With HSE06, we obtain for CuAl₃ (space group P2/c) (remark: doubtful: it includes the strain energy of another functional's geometry) a formation enthalpy of -0.03 eV/atom. Calculations on InSnSb (space group P6₃mc) with WC yield a formation enthalpy of -0.01 eV/atom. With PET-OMat-S (machine-learned potential), we obtain for HfFeIrIn (space group F4̄3m) a formation enthalpy of -0.38 eV/atom. Calculations on NaIn₂SbTe₂ (space group I4̄m2) with TM yield a formation enthalpy of -0.35 eV/atom. With MS0, we obtain for Zr₃TaN (space group Pm3̄m) a formation enthalpy of -0.68 eV/atom. Calculations on InGaS₂Te (space group Cc) with optPBE-vdW yield a formation enthalpy of -0.60 eV/atom. Calculations on Y₆Ge₂Te₃Se (space group C2) with HSE06 yield a formation enthalpy of -1.57 eV/atom. Calculations on Ca₂IrSi (space group Amm2) with LAK yield a formation enthalpy of -0.62 eV/atom. With r2SCAN, we obtain for LuSb2O4Cl (space group P4/mmm) a formation enthalpy of -2.19 eV/atom. Calculations on CsCaI3 (space group Cmcm) with HSE06 yield a formation enthalpy of -1.85 eV/atom. Calculations on LiAlGe (space group F-43m) with PET-MAD-S 1.6 (machine-learned potential) yield a formation enthalpy of -0.36 eV/atom. Calculations on InAlPSb (space group P3m1) with BLYP yield a formation enthalpy of -0.38 eV/atom. Calculations on Ta₃NbN₄ (space group Pmm2) with GAM (remark: doubtful: it includes the strain energy of another functional's geometry) yield a formation enthalpy of -0.45 eV/atom. Calculations on Zn₂OS (space group Pmmn) with RPA@r2SCAN yield a formation enthalpy of -1.20 eV/atom. Calculations on Ni₄Bi₃PTe₄ (space group P3m1) with rVV10 yield a formation enthalpy of -0.11 eV/atom. Calculations on SnSiO₄ (space group P222₁) with HSE06 yield a formation enthalpy of -2.14 eV/atom. With SCAN, we obtain for PtZnIn (space group F4̄3m) a formation enthalpy of -0.55 eV/atom. Calculations on SrIrPdGa2 (space group I-4m2) with PBEsol yield a formation enthalpy of -0.62 eV/atom. With PBEsol, we obtain for ilmenite-type calcium metastannate a formation enthalpy of -2.38 eV/atom. Calculations on MgHfIr₂ (space group Fm3̄m) with HSE06 yield a formation enthalpy of -0.98 eV/atom. With mBEEF, we obtain for Sc₃Ir₂In₃ (space group P6̄2m) (remark: doubtful: it includes the strain energy of another functional's geometry) a formation enthalpy of -0.73 eV/atom. With PBEsol, we obtain for Mg₃Zn₃S₂Se₂Te₂ (space group P1) a formation enthalpy of -0.84 eV/atom. With PBEsol, we obtain for CsK2Bi (space group Fm-3m) a formation enthalpy of -0.39 eV/atom. With HSE06, we obtain for AgSn₂Sb (space group R3̄m) (remark: doubtful: it includes the strain energy of another functional's geometry) a formation enthalpy of 0.14 eV/atom. Calculations on RbScZnBr₄Cl₂ (space group C2) with r2SCAN yield a formation enthalpy of -1.87 eV/atom. With PET-OMat-S (machine-learned potential), we obtain for WCoIr (space group Imm2) a formation enthalpy of -0.12 eV/atom. With HSE06, we obtain for YAuZn2Ga (space group I-4m2) a formation enthalpy of -0.48 eV/atom. With HSE06, we obtain for YIn₄As₅ (space group I4̄m2) a formation enthalpy of -0.51 eV/atom. With WC, we obtain for C₂BrNO (space group P1̄) (remark: doubtful: it includes the strain energy of another functional's geometry) a formation enthalpy of 0.04 eV/atom. With r2SCAN, we obtain for ZnCd₃STe₃ (space group R3m) a formation enthalpy of -0.59 eV/atom. Calculations on Mg₂Cd₄SeSTe₄ (space group Cm) with MS-PBEl yield a formation enthalpy of -0.69 eV/atom. With optB86b-vdW, we obtain for HfV₃C₄ (space group Pmm2) (remark: doubtful: it includes the strain energy of another functional's geometry) a formation enthalpy of -0.03 eV/atom.